First-principles data

crystal & case & theory & remark & result \\
\hline
InGaZnO$_4$ (amorphous, quench rate = 3 K/ps) & O atom (bonded to 1 In, 1 Ga and 2 Zn; 2.82 Å from the defect) (the lower in coupling of 2 such) at an O vacancy with one H 3.7 Å away (charge -1; as H on metal; the missing O was bonded to 1 In, 1 Ga and 2 Zn; the metals nearest to the vacant site are Ga at 1.2 Å, Ga at 1.7 Å, Ga at 2.8 Å, Zn at 3.0 Å and In at 3.3 Å) & HSE06 on r2SCAN geometries & such values missed their lab check; a learned potential made the glass; it may ionize in a larger cell; metals trap two of the electrons, and in HSE06 such forms are almost never as stable as charge +1; the sign means little, as η is near 1 & nuclear quadrupole coupling constant C_Q of ¹⁷O -1.48 MHz \\
amorphous Ga-Zn oxide (Ga:Zn = 1:1) & O atom (bonded to 2 Ga and 1 Zn at 1.83 to 2.06 Å), defect-free, quenched sample 6 & r2SCAN with semicore states & such values missed their lab check; a learned potential made the glass & nuclear quadrupole coupling constant C_Q of ¹⁷O 5.25 MHz \\
amorphous In$_2$O$_3$ & O atom (neighbours In at 2.00 Å (which has 4 O), In at 2.13 Å (6 O), In at 2.14 Å (6 O); 2.74 Å from the defect) at an O vacancy (charge +2; the missing O was bonded to 4 In; nearest metals In at 2.3 Å, In at 2.5 Å, In at 2.5 Å, In at 2.7 Å and In at 3.7 Å) & HSE06 on r2SCAN geometries & such values missed their lab check; a learned potential made the glass & nuclear quadrupole coupling constant C_Q of ¹⁷O 6.01 MHz; quadrupolar asymmetry 0.38 \\
amorphous In-Zn-O with In:Zn = 1:2 & O atom (bonded to 2 In and 2 Zn; 2.77 Å from the defect) at interstitial H (charge +1; as a hydroxyl; nearest metals Zn at 2.4 Å, Zn at 2.5 Å, In at 2.7 Å, In at 2.7 Å and Zn at 3.0 Å) & DFT (r2SCAN) & such values missed their lab check; a learned potential made the glass & nuclear quadrupole coupling constant C_Q of ¹⁷O -3.68 MHz; quadrupolar asymmetry 0.44 \\